First-principles data

formula & symmetry & theory & cell volume per atom [Å³/atom] \\
\hline
Ag$_{2}$InGaTe$_{2}$Se$_{2}$ & C2, no. 5 & r2SCAN+rVV10 & 28.8 \\
HfMnAs$_{2}$ & P$\bar{3}$m1, no. 164 & DFT (r2SCAN) & 19.1 \\
Pr$_{4}$PdO$_{7}$ & C2/m, no. 12 & r2SCAN+rVV10 & 14.9 \\
Co$_{2}$Ge$_{3}$TaO$_{12}$ & Cmm2, no. 35 & r2SCAN+U & 9.6 \\
ThMgAsN & R$\bar{3}$m, no. 166 & DFT (r2SCAN) & 20.3 \\
LiCuO$_{2}$ & P2$_{1}$/c, no. 14 & r2SCAN+U+rVV10 & 8.8 \\
Ba$_{3}$Fe$_{2}$O$_{6}$ & I4/mmm, no. 139 & r2SCAN+U & 15.6 \\
InSn$_{2}$Te$_{2}$Br & Cmcm, no. 63 & r2SCAN+rVV10 & 31.4 \\
KPaHf$_{2}$N$_{4}$ & R3m, no. 160 & DFT (r2SCAN) & 14.3 \\
Y$_{2}$AlC & P6$_{3}$/mmc, no. 194 & DFT (r2SCAN) & 22.1 \\
Rh$_{6}$Pd$_{2}$Zn$_{6}$Te & P$\bar{4}$m2, no. 115 & DFT (r2SCAN) & 14.5 \\
Ra$_{3}$Ge$_{2}$Si$_{2}$Se & Pnma, no. 62 & r2SCAN+rVV10 & 33.7 \\